Calculated properties

According to PBE, monoclinic HfO2 (under uniaxial strain of -2% in the [010] direction) has a longest distance from O to its first shell of neighbours of 2.285 Å and a mean transverse strain of 0.766 %.
According to PBEsol, TiVSiGe (Pm) (-1.6% biaxial strain in the (010) plane) has a volume of 14 Å³/atom.